First-principles data

1. neutral In–O bond hydrolysis in In(OH)₂(H₂O)–OIn(OH)₂(H₂O) (In₂O₃ cluster model) in water, hydrolysis in pure water, 3 additional explicit water molecules: r2SCAN-D4/SMD//B3LYP-D4 (remark: this method missed its lab check; the change with temperature is unreliable; the metal has fewer neighbors than in many solids, so may react far more easily than its film; the metal may hold too few waters; ωB97M-V's barriers on metals are below measured ones; forms with a further bridge, which can be much lower, were left out) decadic logarithm of the Eyring–Polanyi rate per bond in s⁻¹ at 80 °C in neat water 8.5, decadic logarithm of the Eyring–Polanyi rate per bond in s⁻¹ at 160 °C in neat water 9.2
2. InN, Mn substitutional on In (MnIn): r2SCAN net atomic charge of Mn from Bader analysis, defect charge state +2 1.68 e